MACE-MPA-0 (machine-learned potential) run on Ti10ON (space group P-1) finished: energy of mixing from Ti5O and Ti5N in the C2/c structure = -0.819 meV/atom